Calculations on Se$_{39}$Sb$_{34}$Ge$_{27}$ glass with r2SCAN with HSE06's shift (remark: a learned potential made the glass; this method failed a lab check: Tauc gap, between like materials) yield a calculated optical band gap E$_g$ from the Tauc plot of 0.593 eV. Calculations on Ba on the Na site in cubic Ba$_4$NaSb$_3$O$_{12}$ in Im$\bar{3}$m (defect formation energy minimized over growth conditions) with r2SCAN with HSE06 band edges (remark: further charges may be stable) yield a defect formation energy of the +1 charge state for E$_F$ at the valence band edge of -1.77 eV and a defect formation energy of the 0 charge state for E$_F$ at the valence band edge of 1.80 eV. With r2SCAN meta-GGA, we obtain for monoclinic AgHfO$_5$P in C2/c an RMS atomic displacement (P, a axis, 298 K) of 0.072 Å, an RMS atomic displacement (P, b axis, 298 K) of 0.065 Å, a P c-axis RMS displacement at 298 K of 0.085 Å, an RMS atomic displacement (O, a axis, 298 K) of 0.102 Å, an RMS atomic displacement (O, b axis, 298 K) of 0.092 Å and an O c-axis RMS displacement at 298 K of 0.104 Å. Calculations on monoclinic PuBi$_2$Tl$_3$Se$_6$ in C2/m with r2SCAN+rVV10 yield a Tl 6s orbital occupancy per atom of 1.9, an occupied Tl 6s band center relative to the valence band maximum of -4.78 eV, a Tl 6p orbital occupancy per atom of 1.0, a Bi 6s orbital occupancy per atom of 2.0, an occupied Bi 6s band center relative to the valence band maximum of -10.47 eV and a Bi 6p orbital occupancy per atom of 2.2. Calculations on trigonal Zn$_2$Pt$_2$MgY in P$\bar{3}$m1 with r2SCAN meta-GGA yield a V$_{zz}$ at the Pt nucleus of 21.0 ×10²¹ V/m² and a quadrupole asymmetry parameter for platinum of 0.00. Calculations on monoclinic OsGd$_2$NaO$_6$ in P2$_1$/c with r2SCAN meta-GGA yield a V$_{zz}$ at the Na nucleus of -0.52 ×10²¹ V/m². With HSE06 with spin–orbit coupling, we obtain for an In$_{0.4375}$Al$_{0.5}$Ga$_{0.0625}$P/GaAs heterostructure, (001) orientation, at the in-plane lattice constant of GaAs an E$_c$(GaAs) - E$_c$(In$_{0.4375}$Al$_{0.5}$Ga$_{0.0625}$P) of -0.173 eV. With r2SCAN meta-GGA, we obtain for orthorhombic CuSrP$_2$ in Cmcm a T$_{lum}$ (film thickness 10 nm) of 49 %.